r2SCAN gives TiMnPtZn (space group I-4m2) (remark: doubtful: it includes the strain energy of another functional's geometry) a formation energy of -0.50 eV per atom. r²SCAN+rVV10 gives CI2Se4 (space group Pna21) (remark: doubtful: it includes the strain energy of another functional's geometry) a formation energy of 0.12 eV per atom.